Calculated properties

Ca2AlNO2 (Cmc21) by SevenNet-l3i5 (machine-learned potential) (remark: without LO-TO splitting) → top zone-centre optical mode 789 cm⁻¹
niobium chromium carbide Nb<sub>3</sub>CrC<sub>4</sub> (Pm-3m) by LDA (remark: without LO-TO splitting) → top zone-centre optical mode 641 cm⁻¹
intermetallic MnRuNiAl (F-43m), uniaxial strain ∥ [001]: +2.25% by r2SCAN (remark: without LO-TO splitting) → top zone-centre optical mode 322 cm⁻¹
AuC<sub>4</sub>Cs<sub>3</sub>N<sub>4</sub> (R3c) by HSE06 (remark: without LO-TO splitting) → top zone-centre optical mode 2186 cm⁻¹